DFT results

Ti/Cu(110) (single adatom, 1.5% biaxial compression); transition-state theory on PBEsol with r²SCAN+rVV10's prefactor (remark: not checked against measurements); jump rate per path along the easiest diffusion direction at 25 °C 1.7e+10 s⁻¹; jump rate per path along the easiest diffusion direction at 100 °C 4.8e+10 s⁻¹
a single Al adatom on Ru(0001) under 3% of biaxial tension; transition-state theory on r²SCAN+rVV10 (remark: not checked against measurements); jump rate per path along the easiest diffusion direction at 25 °C 2.2e+08 s⁻¹; jump rate per path along the easiest diffusion direction at 100 °C 1.6e+09 s⁻¹; jump rate per path along the easiest diffusion direction at 250 °C 1.5e+10 s⁻¹; jump rate per path along the easiest diffusion direction at 400 °C 5.3e+10 s⁻¹
isolated Cl adatom on Pt(100); transition-state theory on r²SCAN+rVV10 (remark: this method missed its lab check on barriers); jump rate per path along the easiest diffusion direction at 25 °C 2.5e+08 s⁻¹; jump rate per path along the easiest diffusion direction at 100 °C 1.9e+09 s⁻¹; jump rate per path along the easiest diffusion direction at 250 °C 1.8e+10 s⁻¹; jump rate per path along the easiest diffusion direction at 400 °C 6.5e+10 s⁻¹
a single In adatom on Si(100)-(2×1), with one H on each dimer atom; transition-state theory on r²SCAN+rVV10 (remark: this method missed its lab check on barriers; may depend on the cell and k-mesh); jump rate per path along the easiest diffusion direction at 25 °C 2.6e+07 s⁻¹; jump rate per path along the easiest diffusion direction at 100 °C 2e+08 s⁻¹; jump rate per path along the easiest diffusion direction at 250 °C 2.1e+09 s⁻¹; jump rate per path along the easiest diffusion direction at 400 °C 7.5e+09 s⁻¹